Calculated properties

compound; case; theory; remark; initial-state ΔBE(O 1s) vs. the O mean in the defect-free film [eV]; initial-state O 1s core-level shift (CLS) from the same atom's binding energy in the pristine structure [eV]
InGaZnO4 with an amorphous structure; "O atom (bonded to 1 Ga and 2 Zn; 3.56 Å from the defect) at interstitial H (charge -1; as a hydroxyl; nearest metals Zn at 2.6 Å, Zn at 2.7 Å, In at 2.7 Å, In at 2.9 Å and Zn at 3.4 Å)"; r2SCAN meta-GGA; "not checked against measurements; a learned potential made the glass; it may ionize in a larger cell; metals trap two of the electrons, and in HSE06 such forms are almost never as stable as charge +1; without the cell's charged background, about 0.2 eV higher per unit of positive charge; with the core hole its sign may differ"; -0.58; -0.03
non-crystalline In–Ga–Zn oxide with [In]:[Ga]:[Zn] = 1:3:2; "O atom (neighbours Ga at 1.87 Å (which has 3 O), Ga at 2.00 Å (5 O), Ga at 2.01 Å (5 O), In at 2.42 Å (6 O); 2.38 Å from the defect) at an O vacancy holding one H (charge +1; as H on metal; the missing O was bonded to 3 Ga; nearest metals Ga at 1.7 Å, Ga at 2.0 Å, Ga at 2.2 Å, Ga at 3.5 Å and Ga at 3.5 Å)"; r2SCAN meta-GGA; "not checked against measurements; a learned potential made the glass; without the cell's charged background, about 0.2 eV higher per unit of positive charge; with the core hole its sign may differ"; 1.17; 1.00